Calculated properties

ZnSnO3 (space group R3m) was studied in r2SCAN+D3(BJ), where its D_calc equals 6.580 g/cm³, its average distance from each atom to its closest neighbor equals 2.028 Å, its lattice parameter a equals 3.384 Å, its length of lattice vector c equals 17.72 Å and its mean bond length between the Sn site and its 6 nearest neighbours equals 2.138 Å.
MnNiC2O6 (space group R-3) was studied in GGA-PBE, where its D_calc equals 3.939 g/cm³, its average distance from each atom to its closest neighbor equals 1.469 Å, its lattice parameter a equals 4.717 Å, its length of lattice vector c equals 15.34 Å and its mean bond length between the Mn site and its 6 nearest neighbours equals 2.192 Å.
Within r²SCAN, BiPbSbTe4 (space group I-4m2) is found to have a D_calc of 6.927 g/cm³, an average distance from each atom to its closest neighbor of 3.105 Å, a lattice parameter a of 6.294 Å, a length of lattice vector c of 12.69 Å and a mean bond length between the Pb site and its 6 nearest neighbours of 3.176 Å.
TiWSe2Te2 (space group P-6m2) was studied in r2SCAN+D3(BJ), where its D_calc equals 7.564 g/cm³, its average distance from each atom to its closest neighbor equals 2.650 Å, its lattice parameter a equals 3.465 Å, its length of lattice vector c equals 13.61 Å and its mean bond length between the Ti site and its 6 nearest neighbours equals 2.732 Å.
Within GGA-PBEsol, Cu5Ir5YNa (space group Cmm2) is found to have a D_calc of 12.43 g/cm³, an average distance from each atom to its closest neighbor of 2.529 Å, a lattice parameter a of 5.104 Å, a unit-cell parameter b of 8.948 Å, a length of lattice vector c of 8.136 Å and an average first-shell bond length around the Cu site of 2.668 Å.
PtCo2Si6 (space group Immm) was studied in GGA-PBE, where its D_calc equals 6.381 g/cm³, its average distance from each atom to its closest neighbor equals 2.344 Å, its lattice parameter a equals 3.844 Å, its unit-cell parameter b equals 5.662 Å, its length of lattice vector c equals 11.51 Å and its mean bond length between the Pt site and its 8 nearest neighbours equals 2.498 Å.
BiSbS3 (space group R3m) was studied in PBE+D3(BJ), where its D_calc equals 5.782 g/cm³, its average distance from each atom to its closest neighbor equals 2.735 Å, its lattice parameter a equals 3.946 Å, its length of lattice vector c equals 27.28 Å and its average first-shell bond length around the S site equals 2.808 Å.
YAg3B (space group Pm-3m) was studied in r²SCAN, where its D_calc equals 7.899 g/cm³, its average distance from each atom to its closest neighbor equals 2.417 Å, its lattice parameter a equals 4.465 Å and its mean bond length between the Ag site and its 2 nearest neighbours equals 2.232 Å.
Within GGA-PBEsol, ordered MnZr0.5Ti0.5O3 (space group R3) is found to have a D_calc of 5.159 g/cm³, an average distance from each atom to its closest neighbor of 1.985 Å, a lattice parameter a of 5.225 Å, a length of lattice vector c of 14.09 Å and a mean bond length between the Ti site and its 6 nearest neighbours of 1.992 Å.
IrPtSi (space group F-43m) was studied in GGA-PBEsol, where its D_calc equals 13.80 g/cm³, its average distance from each atom to its closest neighbor equals 2.532 Å, its lattice parameter a equals 5.847 Å and its mean bond length between the Ir site and its 8 nearest neighbours equals 2.532 Å.
Within r²SCAN, Ru3MoTa2Si3 (space group Amm2) is found to have a D_calc of 10.84 g/cm³, an average distance from each atom to its closest neighbor of 2.494 Å, a lattice parameter a of 3.754 Å, a unit-cell parameter b of 10.77 Å, a length of lattice vector c of 6.409 Å and a mean bond length between the Ta site and its 11 nearest neighbours of 2.809 Å.
Within GGA-PBE, GeBi2Te4 (space group I-4m2) is found to have a D_calc of 6.977 g/cm³, an average distance from each atom to its closest neighbor of 3.057 Å, a lattice parameter a of 6.232 Å, a length of lattice vector c of 12.27 Å and a mean bond length between the Bi site and its 6 nearest neighbours of 3.128 Å. Measurements on GeBi2Te4 (trigonal, R-3m) find a density of 7.512 g/cm³ (X-ray density).